DFT results

Compound & Space group & Case & Method & Distance from the H atom to its nearest neighbour, Mo (charge +1) [Å] & Distance from the H atom to its nearest neighbour, Mo (charge 0) [Å] \\
\hline
2H-MoTe2 & P63/mmc & interstitial H & hybrid DFT (HSE06) & 1.99 & 1.88 \\